DFT results

r2SCAN meta-GGA gives Ir₂Rh [Immm] (nonmagnetic calculation) a volume per atom of 14.0 A^3/atom.
r2SCAN meta-GGA gives Hf3Os2AuHg [Cmmm] a volume per atom of 18.3 A^3/atom.
HSEsol predicts that ordered NaGa₀.₅Al₀.₅Se₂ [I4̄2m] has a volume per atom of 22.3 A^3/atom.
HSE06 hybrid DFT predicts that Al₂Te₃ [P3₁] has a volume per atom of 32.4 A^3/atom.
r2SCAN+rVV10 gives Ir3OsSb3Te2S3 [R3] a volume per atom of 19.5 A^3/atom.
r2SCAN+rVV10 predicts that IrOsSbTeS2 [P21] (no spin) has a volume per atom of 18.4 A^3/atom.
r2SCAN meta-GGA predicts that LaBiW2O9 [P21/c] (no spin) has a volume per atom of 13.7 A^3/atom.
r2SCAN+rVV10 gives S₅Si₃ [P1̄] a volume per atom of 25.0 A^3/atom.